First-principles data

r²SCAN predicts that cubic BiK3 (at 0.5 gigapascals) (remark: doubtful) has a hole effective mass (harmonic mean over directions) of 0.401 m₀. PBEsol predicts that SnPbCdSe3 in P3m1 has an elastic constant C44 of 29.92 GPa, a polycrystalline Poisson's ratio ν (Hill average) of 0.323, a polycrystalline longitudinal sound velocity of 3.558 km/s, a polycrystalline transverse sound velocity of 1.820 km/s and a Debye temperature from elastic constants of 205.8 K. PET-OMat-S+D3(BJ) (machine-learned potential) gives NaCl-type BaS ((111) plane strained biaxially by -0.75%) an isotropic average of the lattice thermal conductivity tensor at 300 K of 7.711 W/(m·K), an in-plane (⊥ c) lattice thermal conductivity at 300 K of 7.811 W/(m·K), a c-axis phonon thermal conductivity κ_ph at T = 300 K of 7.511 W/(m·K) and a direction-averaged lattice contribution to the thermal conductivity at 300 K with every element isotopically pure of 7.764 W/(m·K). PBE gives bcc W an elastic constant C44 of 145.3 GPa, a polycrystalline Poisson's ratio ν (Hill average) of 0.291, a polycrystalline longitudinal sound velocity of 5.178 km/s, a polycrystalline transverse sound velocity of 2.809 km/s and a Debye temperature from elastic constants of 369.6 K. As measured, it has a C44 of 152 GPa (single crystal, 298 K), a Poisson's ratio of 0.28 (bulk), a longitudinal speed of sound of 5.2 km/s (isotropic material), a transverse speed of sound of 2.89 km/s (ultrasonic) and a Debye temperature of 315 K (bcc, calorimetric). PBE0@PBE predicts that Al3AsSb2 in I-4m2 has a computed band gap E_g of 2.18 eV. r²SCAN predicts that tetragonal Pt2Si (at 2.5 gigapascals) has a DOS near E_F (about ±0.2 eV) of 0.239 states/eV per atom and an average Fermi velocity of 11.02 10⁵ m/s. LDA gives BiNiSe in P2_13 (keeping the PtBiSe lattice) a DOS near E_F (about ±0.4 eV) of 0.549 states/eV per atom. r²SCAN gives Ti2CN in P4/mmm a ρ(300 K) of 15.7 μΩ-cm. PBE predicts that ordered InSb0.25As0.75 in P-43m has a volume of 31.3 Å3/atom. LDA predicts that Mg2BaSb2 in P-3m1 has an average electron effective mass of 0.31 m₀. PBEsol predicts that ordered In0.5Ga0.5N in R-3m (uniaxial strain ∥ [0001]: +3%) has a bulk modulus B of 183 GPa. PET-OMAD-S (machine-learned potential) gives hexagonal close-packed Zr (at 3 gigapascals) (remark: without LO-TO splitting) a highest Γ-point phonon frequency of 174 cm⁻¹.